Simulation summary

When In2NiPd (Fm-3m) is calculated with LDA (remark: doubtful: it includes the strain energy of another functional's geometry), the formation energy is -0.3 eV/atom. We ran HSE06 on a (11-20)-oriented surface of BeCs4P2 (R-3m) (t_film = 9.0 Å) and found that its calculated band gap is 0.9 eV. When a Se_{Te} center (5-fold site) in CoTaTe2 (P21/c) (on 1 of 16 sublattice sites) is calculated with r2SCAN+rVV10, the density of states within about 0.4 eV of the Fermi level is 0.633 states/eV per atom. When a (010)-oriented surface of GaInAs2 (Pmc21) (t_film = 7.2 Å) is calculated with r2SCAN+D3(BJ), the electron affinity is 3.8 eV. We ran PBEsol on the (110) surface of VIrAl2 (Fm-3m) (6.4 Å film) and found that its magnetic moment is 0.6 μB/atom. We ran r2SCAN on an Al_{Fe} center in PtFeSc2 (Fm-3m) (on 1 of 8 sublattice sites) and found that its density of states within about 0.4 eV of the Fermi level is 0.893 states/eV per atom, its spin polarisation near the Fermi level is -44.44 % and its largest spin moment on one atom is 1.686 μB. We ran r2SCAN+rVV10 on Si substituting for P (site 2 of 2) in P2WO8 (C2/m) (1 in 8) and found that its substitution energy is 0.3 eV. We ran r2SCAN on a (010)-oriented surface of AlTa3 (Cmcm) (t_film = 9.5 Å) and found that its work function is 4.5 eV. When a (100)-oriented surface of Al5P2Sb3 (I-4m2) (t_film = 4.2 Å) is calculated with mBEEF (remark: doubtful: it includes the strain energy of another functional's geometry), the surface energy is 0.6 J/m2. We ran r2SCAN+SOC on a (100)-oriented surface of CuPdSrGe2 (I-4m2) (t_film = 8.6 Å) and found that its density of states within about 0.2 eV of the Fermi level is 0.577 states/eV per atom. We ran PET-OMat-S (machine-learned potential) on the (100) surface of UPS (P4/nmm) (9.3 Å film) and found that its surface energy is 1.2 J/m2. We ran r2SCAN on Hf3N (P6322) and found that its density of states within about 0.4 eV of the Fermi level is 0.437 states/eV per atom, its shear modulus (Hill average) is 87.62 GPa, its Young's modulus (Hill average) is 223.9 GPa, its elastic constant C11 is 279.3 GPa, its elastic constant C12 is 120.7 GPa and its elastic constant C13 is 98.07 GPa.